Formula; Symmetry; System; lab value; Method; Remark; Result
rhombohedral TiTe2; R3m, #160; -; -; DFT-r2SCAN; -; average Fermi velocity 2.513 10⁵ m/s
rhombohedral Au3NbSe3S; R3m, #160; -; -; HSEsol; -; computed energy band gap 1.21 eV
tetragonal ordered MgS0.8Te0.2; I-4m2, #119; (100) slab, 6.2 Å film; -; r²SCAN+rVV10; -; E_vac − E_VBM 5.20 eV
rhombohedral SnSb2Se2Te2; R3m, #160; two-dimensional crystal, 2 layers; -; DFT-HSE06; doubtful: the step to a band edge, which was taken from another method's bands, may not hold here; electron affinity χ 5.06 eV
monoclinic ordered In0.6Al0.4P0.8Sb0.2; Cm, #8; -; -; SCAN; -; computed energy band gap 0.60 eV
trigonal ordered Mg0.5Zn0.5O; P3m1, #156; (11-20) slab, 9.8 Å film; -; DFT-HSE06; -; electron affinity χ 3.11 eV
alpha-Li3BN2; -; germanium-for-boron substitution, 1 in 4; -; HSEsol; -; "computed largest eigenvalue gap in the neighborhood of the Fermi level 1.141 eV; computed electronic gap between occupied and empty levels 0.000 eV"
monoclinic LiCuAg6O4; C2, #5; arsenic-for-oxygen substitution, 1 in 8; -; DFT-PBE; doubtful; substitutional energy 1.34 eV
orthorhombic FeCoB2; Pmn2_1, #31; (100) slab, 7.5 Å film; -; DFT-PBEsol; -; net magnetization 0.27 Bohr magnetons per atom
InGaSe2; P3m1; -; -; PBE+D3(BJ); -; "lattice parameter along the a axis 3.896 Å; lattice parameter c 16.29 Å"
tetragonal PbSn4Se5; I4/mmm, #139; -; -; DFT (LDA); -; "G_Hill 34.68 GPa; E_Hill 87.19 GPa; elastic constant C11 104.2 GPa; elastic constant C12 63.67 GPa; elastic constant C13 11.77 GPa; elastic constant C33 155.7 GPa"
LaIr3; C2/m; neutral Ir-on-La antisite (16-fold site), 36-atom cell; -; DFT-PBEsol; -; N(E) within ~0.4 eV of EF 0.958 states/eV per atom
zinc-blende BP; -; (110) slab, 11.2 Å film; bulk BP (adamantine, F-43m): band gap = 2.0 eV (300 K); DFT-HSE06; -; computed energy band gap 1.06 eV
chalcopyrite ZnGeP2; I-42d, #122; (110) slab, 3.8 Å film; -; DFT (LDA); doubtful: it includes the strain energy of another functional's geometry; surface energy γ 0.86 J m⁻²
TiMoN2; P-3m1; -; -; DFT-PBEsol; -; "lattice parameter along the a axis 2.831 Å; lattice parameter c 5.526 Å"
trigonal Cd2HgTe3; P3m1, #156; gallium-for-cadmium substitution (site 2 of 2), 25% Ga; -; PW91; -; computed electronic gap between occupied and empty levels 0.000 eV